orthorhombic MgHg4STe4 (Imm2, No. 44), uniaxially strained by -2% along [001] by PBEsol => calculated band gap 0.00 eV
TiVGe (P4/nmm) by WC => density of states N(E) averaged over approximately E_F ± 0.2 eV 0.552 states/eV per atom